DFT results

Within DFT (PBEsol), Mn₃GaVSe₈ [R3m] (ε_biax = -1% in the (0001) plane) (remark: doubtful) is found to have a net magnetic moment of 0.4 μB/atom.
Ni₆ZnPb [P6̄m2] was studied in DFT (PBEsol), where its density of states within about 0.2 eV of the Fermi level equals 1.146 states/eV per atom, its spin polarisation near the Fermi level equals -37.56 % and its largest spin moment on one atom equals 0.177 μB.
Within SCAN, SrNiPdSi [P3̄m1] is found to have a density of states within about 0.2 eV of the Fermi level of 0.508 states/eV per atom.
Within DFT (r2SCAN), La₂STeH₂ [P3̄m1] (uniaxial [11̄00] strain of +2%) is found to have a mean electron effective mass of 0.39 m_e.